amorphous InGaZnO4 of low density (5.53 g/cm³), O atom (bonded to 3 In; 3.17 Å from the defect) at an O vacancy holding one H (charge -1; as H on metal; the missing O was bonded to 2 In and 1 Zn; nearest metals Zn at 1.7 Å, In at 1.7 Å, In at 2.3 Å, Zn at 3.2 Å and In at 3.3 Å) by HSE06 on r2SCAN geometries (remark: such values missed their lab check; a learned potential made the glass; metals trap two of the electrons, and in HSE06 such forms are almost never as stable as charge +1) => ¹⁷O quadrupole coupling constant (C_Q) 4.04 MHz